Calculated properties

Crystal	Symmetry	Case	Method	Work function [eV]
(1 0 0)-oriented Nb₄Ga₂C surface	F4̄3m, No. 216	-	r2SCAN	3.38
(2 0 1)-oriented Gd₂Os surface	Pnma, No. 62	-	r2SCAN+rVV10	2.98
Fe6GaAl5	Cmmm	(132) surface	r2SCAN	4.73
Mn5FeCo6	Cmmm	(010) surface	r2SCAN	4.39
(0 1 0)-oriented Y₂Cu₂Ag surface	Cmmm, No. 65	-	r2SCAN+rVV10	3.82
(1 1 0)-oriented B2 TiZn surface	Pm3̄m, No. 221	-	r2SCAN	4.41
(1 0 0)-oriented G-phase Nb₆Co₁₆Ge₇ surface	-	-	r2SCAN	4.80
(101̄0)-oriented TlSnTe₂ surface	P3̄m1, No. 164	-	r2SCAN+rVV10	4.90